First-principles data

With r²SCAN+D3(BJ), we obtain for an atomically thin sheet of LiH2N (C2/c) (1 layer thick) a cleaving energy of 0.3 J/m^2.

Calculations on a CaYPd4Al2(11-20) slab (P-6m2) (8.6 Å slab) with mBEEF yield a WF of 3.8 eV.

With optPBE-vdW, we obtain for Ti2Ni2Zn3 (R-3m) an electronic density of states near the Fermi level (within about 0.4 eV) of 0.542 states/eV per atom.

Calculations on Se2O (C2) with r²SCAN+rVV10 yield a lowest photon energy hν with α ≥ 10 μm⁻¹ of 2.093 eV, a spectral reflectance at 589 nm of 37.81 %, an extinction coefficient at 589 nm of 0.508, an index of refraction n for 193 nm light of 1.382 and an extinction coefficient at 193 nm of 1.719.

With rVV10, we obtain for a sheet of W2SeTe3 (Pm) (1 layer) an electronic density of states near the Fermi level (within about 0.2 eV) of 0.209 states/eV per atom.

Calculations on a neutral nickel antisite on the tantalum site (Ni_Ta) in TaNi5 (F-43m) (24-atom host supercell, Ni-rich regime) with LDA (remark: doubtful: it includes the strain energy of another functional's geometry) yield a formation energy of 2.0 eV.

Calculations on W substituting for Cu in 2H-YCuO2 (P63/mmc) (1 in 8) with HSE06 yield a total spin moment per cell of 1 μ_B and a maximum site-projected spin moment of 0.841 μ_B.

Calculations on an In3Sn(100) slab (I4/mmm) (9.4 Å slab) with HISS yield a WF of 4.1 eV.

Calculations on MgZn5S3Te3 (P3m1) with LDA yield a calculated energy of the lowest unoccupied state relative to the highest occupied state of 0.057 eV.

Calculations on an ordered CdS0.5Te0.5(010) slab (Pmc2_1) (15.0 Å slab) with LDA yield an IP of 5.4 eV.

Calculations on a neutral vacant silicon site (Vac_Si) (site 2 of 3) in Zr2CoPt3Si4 (P-4m2) (40-site supercell) with HSE06 (remark: doubtful) yield a total spin moment per cell of 4.02 μ_B.

Calculations on KSnH (Ama2) with PET-OMat-S+D3(BJ) (machine-learned potential) yield a bulk modulus K of 16 GPa.

Calculations on a Pb3SnS4(10-10) slab (R-3m) (6.0 Å slab) with PBEsol yield an E_surf of 0.4 J/m^2.

Calculations on a RhPt4Al5(101) slab (P4/m) (8.5 Å slab) with HSE06 yield a WF of 4.5 eV.

With MACE-MPA-0 (machine-learned potential), we obtain for Cu5NiSb2 (I4/mmm) a cell volume per atom of 14 Å³/atom.

Calculations on PdPt3Ge2 (Pmc2_1) with MS0 yield an electronic density of states near the Fermi level (within about 0.4 eV) of 0.197 states/eV per atom.